[r²SCAN molecular dynamics] p(2×2)-reconstructed Si(100) slab (initially adsorbate-free, tilted dimers) with HBr added at an areal density of 1.7 nm⁻², recoil ejection of Br from the surface, kick along the outward normal to the Br atom, which has 1 Br-Si bond to the surface and is outermost, 1.18 nm² cell at 0 K (remark: not checked against measurements): estimated outward kinetic energy of the ejected Br atom after a recoil of 5.03 eV = 0.26 eV, estimated outward kinetic energy of the ejected Br atom after a recoil of 5.397 eV = 0.67 eV